hydroxylated hexagonal La2O3(0001) (10.0 OH/nm²), O atom (in C4H13N2OTi; bonded to H and Ti; accepting an H bond from O) of the adsorbed product of the step O-Ti(NMe2)3* + H2O → O-Ti(NMe2)2(OH)* + HNMe2 (earlier: Ti(NMe2)4 binds at O-H and loses NMe2 as HNMe2), adsorbed at an areal density of 0.83/nm²
functional: r2SCAN ΔSCF on r2SCAN+rVV10 geometries
remark: its lab check passed, but had no case like this; one of several forms of this termination; the surface is metastable, as it has a lower form; the substrate's O line converged slowly; the product may have lower forms
initial-state O 1s chemical shift referenced to the substrate signal: 1.41 eV